Computed values

LaCu2Si2 (I4/mmm, no. 139), neutral lanthanum vacancy defect, La-rich conditions by r²SCAN => unrelaxed formation energy 5.20 eV, change of net moment 0.0 μB
Tm3PbC (Pm-3m), neutral C vacancy, C-rich by r²SCAN => unrelaxed formation energy 2.70 eV
Ba2Cu2P2Te2O13 (C2/c, no. 15), neutral tellurium vacancy defect, Te-rich conditions by r²SCAN => unrelaxed formation energy 8.72 eV, change of net moment 2 μB
Sr5CaO6 (C2/m, no. 12), neutral oxygen vacancy defect, Wyckoff 8j, x = 0.24, y = 0.34, z = 0.75, oxygen-rich growth by r²SCAN => unrelaxed formation energy 7.07 eV, change of net moment 0.0 μB
B2 TiRu, neutral ruthenium vacancy defect, Ru-rich conditions by r²SCAN => unrelaxed formation energy 3.15 eV, change of net moment 0.0 μB
Ga4As3P (P-43m, no. 215), neutral gallium vacancy defect, Ga-rich conditions by r²SCAN => unrelaxed formation energy 4.20 eV, change of net moment 0.9 μB
Y6Zn23P (Fm-3m, no. 225), neutral yttrium vacancy defect, Y-rich conditions by r²SCAN => unrelaxed formation energy 3.72 eV
Ba8As4Br3Cl (R-3m, no. 166), neutral barium vacancy defect, Wyckoff site 18h, x = 0.17, y = 0.83, z = 0.59, barium-rich growth by r²SCAN+rVV10 => unrelaxed formation energy 5.04 eV, change of net moment 2 μB
La2RuAgN (P4/mmm, no. 123), neutral lanthanum vacancy defect, La-rich conditions by r²SCAN => unrelaxed formation energy 3.50 eV, change of net moment 0.0 μB
Ca4Nb2O9 (P21/c), neutral O vacancy, site 4e at 0.05 0.7 0.75, O-rich by r²SCAN => unrelaxed formation energy 6.74 eV, change of net moment 0.0 μB
Ba3B6O11F2 (P21, no. 4), neutral oxygen vacancy defect, lattice site 2a (0.18 0.76 0.62), μ_O at the O-rich limit by r²SCAN => unrelaxed formation energy 6.98 eV, change of net moment 0.0 μB
Y2O2(CN2) (P-3m1, no. 164), neutral carbon vacancy defect, C-rich conditions by r²SCAN => unrelaxed formation energy 9.04 eV, change of net moment 2 μB
Mg7Al22O40 (Cm), neutral Al vacancy, site 2a at 0.14 0 0.39, Al-rich by r²SCAN => unrelaxed formation energy 12.45 eV, change of net moment 2.9 μB
AgMn2InTe4 (I-42m, no. 121), neutral silver vacancy defect, Ag-rich conditions by r²SCAN+rVV10 => unrelaxed formation energy 1.18 eV
SrAl2O(BO3)2 (R-3c), neutral B vacancy, B-rich by r²SCAN => unrelaxed formation energy 11.81 eV, change of net moment 1 μB
Sc4MgGa5 (P4/mmm), neutral Ga vacancy, site 2h at 0.5 0.5 0.1, Ga-rich by r²SCAN => unrelaxed formation energy 1.05 eV
Ca2PO3N (Pnma, no. 62), neutral oxygen vacancy defect, 4c position, (x, y, z) = (0.49, 0.25, 0.55), oxygen-rich environment by r²SCAN => unrelaxed formation energy 5.60 eV, change of net moment 0.0 μB
CoAlSi (P21/m, no. 11), neutral aluminum vacancy defect, Al-rich conditions by r²SCAN => unrelaxed formation energy 2.29 eV, change of net moment 0.0 μB
monoclinic NbTe2 (C2/m), neutral Nb vacancy, site 4i at 0.36 0 0.71, Nb-rich by r²SCAN+rVV10 => unrelaxed formation energy 3.57 eV, change of net moment 0.0 μB
Ba4Ir3O10 (Cmce, no. 64), neutral iridium vacancy defect, lattice site 4a (0 0 0), μ_Ir at the Ir-rich limit by r²SCAN => unrelaxed formation energy 3.22 eV, change of net moment 5 μB
ScZr6Co2 (Immm, no. 71), neutral scandium vacancy defect, lattice site 2a (0 0 0), μ_Sc at the Sc-rich limit by r²SCAN => unrelaxed formation energy 1.79 eV, change of net moment 0.0 μB
Sr(SCN)2 (C2/c, no. 15), neutral strontium vacancy defect, Sr-rich conditions by r²SCAN => unrelaxed formation energy 9.49 eV, change of net moment 2 μB
LiPr2(CN2)2F3 (C2/c, no. 15), neutral fluorine vacancy defect, 8f site at (0.19, 0.12, 0.37), F-rich conditions by r²SCAN => unrelaxed formation energy 6.56 eV, change of net moment without 4f moments 1 μB
PdCr2Te4 (Fd-3m), neutral Pd vacancy, Pd-rich by r²SCAN+rVV10 => unrelaxed formation energy 0.60 eV, change of net moment -0.1 μB
Rh2MnAl (Fm-3m, no. 225), neutral manganese vacancy defect, Mn-rich conditions by r²SCAN => unrelaxed formation energy 2.50 eV, change of net moment 4.7 μB
Zn2Ge3O8 (P4332, no. 212), neutral zinc vacancy defect, Zn-rich conditions by r²SCAN => unrelaxed formation energy 7.58 eV, change of net moment 2 μB
Ba3ZnSb2O9 (P63/mmc), neutral Sb vacancy, Sb-rich by r²SCAN => unrelaxed formation energy 12.18 eV, change of net moment 1 μB
YPt2B (P6222, no. 180), neutral yttrium vacancy defect, Y-rich conditions by r²SCAN => unrelaxed formation energy 4.89 eV, change of net moment 0.0 μB
BaCuInF7 (C2/c, no. 15), neutral fluorine vacancy defect, 8f site at (0.12, 0.38, 0.01), F-rich conditions by r²SCAN => unrelaxed formation energy 4.57 eV
MnAl6 (Cmcm, no. 63), neutral manganese vacancy defect, Mn-rich conditions by r²SCAN => unrelaxed formation energy 2.11 eV, change of net moment 1.4 μB
BaB6 (Pm-3m, no. 221), neutral barium vacancy defect, Ba-rich conditions by r²SCAN => unrelaxed formation energy 6.27 eV, change of net moment 0.0 μB
ZrGeTe (P4/nmm, no. 129), neutral tellurium vacancy defect, Te-rich conditions by r²SCAN => unrelaxed formation energy 3.40 eV